trigonal Mo6BGe2 (space group P-31m)
functional: PET-MAD-S 1.6 (machine-learned potential)
remark: doubtful: the cell and its end members may not have kept one structure
formation energy referenced to the P-31m phases of Mo2Ge and Mo2B: 22.53 meV per atom